Ag7O6 in R-3m / DFT (r2SCAN) / density 6.08 g/cm³ / cohesive energy 2.95 eV/atom / states at Fermi level 0.23 per eV per atom
AlGd₂Ge₂H in #127 / DFT (r2SCAN) / density 7.46 g/cm³ / cohesive energy 4.24 eV/atom / states at Fermi level 0.302 per eV per atom